| Compound | Case | Theory | Remark | Quadrupole coupling C_Q of ²H [MHz] | Field-gradient asymmetry η |
|---|---|---|---|---|---|
| amorphous-phase InGaZnO<sub>4</sub> | H atom (of a hydroxyl; nearest O at 0.979 and 2.07 Å; its O has Ga at 1.92 Å (which has 5 O), Ga at 2.06 Å (5 O)) at interstitial H (charge -1; as a hydroxyl; nearest metals Ga at 2.4 Å, Ga at 2.6 Å, Zn at 2.9 Å, In at 2.9 Å and Zn at 3.0 Å) | HSE06 on r²SCAN geometries | such values missed their lab check, which had only other elements; a learned potential made the glass; it may ionize in a larger cell; metals trap two of the electrons, and in HSE06 such forms are almost never as stable as charge +1; includes a lasting rearrangement of the glass | 0.254 | 0.09 |